Simulation summary

- BeSi$_2$N$_2$Br$_4$ (P2$_1$): r2SCAN meta-GGA cell volume per atom 21.6 Å³ per atom
- PdGeSe (Pca21): r2SCAN meta-GGA cell volume per atom 18.7 Å³ per atom
- Tl$_2$TiOBr$_4$ (P4mm): r2SCAN+rVV10 net magnetic moment μ 0.00 μB per atom
- BaCr$_2$F$_6$ (I4$_1$22): r2SCAN+U net magnetic moment μ 0.00 μB per atom
- Sr2PI2 (C2/m), gap: HSE06, wavelength: 589, thickness: 500: r2SCAN with independent particles and HSE06's gap, where absorption reaches 1 per μm (remark: by direct transitions alone, 0.04 eV above the indirect gap) E(α = 1 μm⁻¹) 1.78 eV
- TlCr(SeO$_4$)$_2$ (P$\bar{3}$): r2SCAN+rVV10 net magnetic moment μ 0.00 μB per atom
- GdReO$_4$Br$_2$ (I$\bar{4}$m2), transition: Néel: the spins' linear response (PBE+U, then classical Monte Carlo) Néel point calculated by the linear-response method 1 K
- alpha-quartz-type BPO$_4$: DD-r2SCANH theoretical band gap 11.76 eV